Simulation summary

perovskite potassium zinc fluoride, element: F; PBEsol, harmonic; root-mean-square displacement of F along one axis at 298 K by PBEsol 0.138 Å
La4Sb3 (I-43d); the Boltzmann equation for a metal (on r2SCAN's electron-phonon coupling, with PBEsol's spin-orbit correction); mean free path of electrons at 300 K in r2SCAN, with any correction for spin-orbit coupling 1.5 nm; phonon-limited resistivity at 300 K in r2SCAN, with any correction for spin-orbit coupling 194.07 μΩ cm; resistivity at 300 K of a square wire 8 nm wide in r2SCAN, with any correction for spin-orbit coupling 224.6 μΩ cm; Drude lifetime of the electrons at 300 K in r2SCAN, with any correction for spin-orbit coupling 6.2 fs; ratio of the highest to the lowest resistivity by direction in r2SCAN, with any correction for spin-orbit coupling 1.00; phonon-limited resistivity at 300 K along the best direction in r2SCAN, with any correction for spin-orbit coupling 194.07 μΩ cm
Sn5Te6 (C2/m); Ziman's formula (on r2SCAN's electron-phonon coupling, with PBEsol's spin-orbit correction); rise of the phonon-limited resistivity with temperature at 300 K in r2SCAN, with any correction for spin-orbit coupling 0.340 % per K
Mg3NiO4 (Pm-3m, cubic); Boltzmann equation in r2SCAN; share of the lattice thermal conductivity that is tunnelling between modes at 300 K by the Boltzmann equation in r2SCAN 1.57 %; mean width of the phonons, as a share of their frequency, at 300 K by the Boltzmann equation in r2SCAN 0.79 %
TiWRe (Cmcm, orthorhombic), (001) slab; r2SCAN; work function 4.8 eV
Ti6O11 (P-1, triclinic), temperature: 300; Boltzmann equation in PET-OMat, on a structure that the potential relaxed and DFT didn't; mean lattice thermal conductivity at 300 K by the Boltzmann equation in a learned potential 2.82 W/(m K); lattice thermal conductivity in its best direction at 300 K by the Boltzmann equation in a learned potential 3.35 W/(m K); lattice thermal conductivity in its worst direction at 300 K by the Boltzmann equation in a learned potential 2.28 W/(m K); ratio of the best direction's lattice thermal conductivity to the worst's at 300 K by the Boltzmann equation in a learned potential 1.47; mean lattice thermal conductivity with one isotope of each element at 300 K by the Boltzmann equation in a learned potential 2.82 W/(m K); mean width of the phonons, as a share of their frequency, at 300 K by the Boltzmann equation in a learned potential 4.85 %
dizirconium silicide (I4/mcm, tetragonal), (111) slab; r2SCAN+rVV10; work function 3.7 eV
BaMg2Sb2 (P-3m1, trigonal); r2SCAN+rVV10; shear modulus 28 GPa; Young's modulus 68 GPa
K2SrAu4 (R-3m); r2SCAN+rVV10; density 8.62 g/cm³; cohesive energy 3.16 eV/atom; states at Fermi level 0.247 per eV per atom
half-Heusler ThNiSn; r2SCAN; magnetic moment 0.0 μB/atom
CaPdIn (Pnma); r2SCAN; width of the hyperbolic range of photon energy 0.00 eV; chroma C* 2; lightness L* 79; redness a* 2; yellowness b* 0.0; least plasma energy over polarisations 3.70 eV
RbCuHfSe3 (P2_1/m, monoclinic); perturbation theory (r2SCAN); electronic permittivity, as AMSET was given it 6.6